formula & system & functional & remark & average binding energy per atom of the supported cluster, free-atom reference (positive = bound) [eV] \\
\hline
a 2-atom Mn cluster on bare wurtzite ZnO(10-10) & lowest form found, unreacted with the surface & PBEsol & the same calculation in r2SCAN+rVV10 missed its lab check & 2.87 \\